formula & method & remark & electronic dielectric constant & static dielectric constant \\
\hline
amorphous Nb67Ti20Pb13 oxide & r2SCAN+rVV10 & a learned potential made the glass & 4.67 & 26.2 \\